{"formula": "α-cristobalite SiO₂(101) with a single-silanol density of 4.9 nm⁻²", "case": "band of the Si-O stretch of OH bonded to Ga and Si (one mode per cell) at the reacting site after the step O-H* + GaMe3 → O-GaMe2* + CH4, in-plane cell area of 1.6 nm²", "xc": "DFT (PBEsol)", "remark": "such values missed their lab check in r2SCAN+rVV10; the product may have lower forms", "harmonic vibrational frequency [cm⁻¹]": 844}